First-principles data

According to PET-OMat-S (machine-learned potential), Au replacing Ag (site 2 of 2) in Ag₂CuPTe₄ (I4̄, #82) (1 in 8) has a substitution energy E_sub of 0.14 eV.
According to vdW-DF2, Cl substituting for S (site 5 of 5) in HgZn5S5Se (P3m1) (1 in 20) (remark: doubtful: it includes the strain energy of another functional's geometry) has a substitution energy E_sub of 0.45 eV.
According to OFR2, Ag replacing In in D019 Ni₃In (1 in 6) (remark: doubtful: it includes the strain energy of another functional's geometry) has a substitution energy E_sub of 1.47 eV.
At the DFT-HSE06 level, Zr replacing Hf in hafnium titanium tantalum nitride Hf₂TiTaN (P4/mmm, #123) (1 in 12) shows a substitution energy E_sub of 0.01 eV.
At the optB88-vdW level, Li substituting for Pd (next to 2 Cu, 3 In and 7 Pd) in Pd4CuIn (C2/m) (1 in 24) (remark: doubtful: it includes the strain energy of another functional's geometry) shows a substitution energy E_sub of -0.70 eV.
According to DFT-HSE06, Hf substituting for Ta in TaCoSi (Pnma) (1 in 8) has a substitution energy E_sub of -0.22 eV.
According to SevenNet-0 (machine-learned potential), Ag replacing Cu in Sr-Pt-Cu-Ga compound SrPt₂CuGa (I4̄m2, #119) (1 in 5) has a substitution energy E_sub of 0.23 eV.
At the DFT-PBEsol level, In substituting for Hg (site 3 of 5) in Hg5ZnTe6 (P3m1) (1 in 15) (remark: doubtful) shows a substitution energy E_sub of 0.07 eV.
At the DFT-r2SCAN level, Mg substituting for Bi in CoBiAsO5 (P-1) (1 in 4) shows a substitution energy E_sub of -2.40 eV.
According to PET-OMAD-S (machine-learned potential), Rh replacing Sn in ζ′-Au₅Sn (1 in 4) has a substitution energy E_sub of 0.93 eV.
According to DFT-HSE06, Ga replacing Al (8-fold site) in Co-Ag-Al compound CoAgAl₃ (P3m1, #156) (1 in 18) has a substitution energy E_sub of 0.25 eV.
According to r²SCAN+D3(BJ)-ATM, Cu replacing Mg in magnesium cadmium mercury sulfide MgCd₂HgS₄ (I4̄2m, #121) (1 in 4) has a substitution energy E_sub of 3.35 eV.
According to DFT-PBEsol, Pt replacing Fe (site 2 of 2) in Mn-Fe compound Mn₃Fe₄ (R3, #146) (1 in 20) (remark: doubtful: two programs disagree under PBEsol) has a substitution energy E_sub of -0.13 eV.
According to PET-OMat-S (machine-learned potential), N replacing C (site 4 of 8) in Ta₄MoSi₃C₈ (P3m1, #156) (1 in 24) has a substitution energy E_sub of -1.44 eV.
At the MACE-MPA-0 (machine-learned potential) level, Se replacing O in rubidium silver oxide RbAgO₂ (C2/c, #15) (1 in 16) shows a substitution energy E_sub of 1.26 eV.
At the rSCAN level, vanadium replacing Cr in bichromate of potash (K₂Cr₂O₇) (C2/c, #15) (1 in 8) (remark: doubtful: it includes the strain energy of another functional's geometry) shows a substitution energy E_sub of -0.75 eV.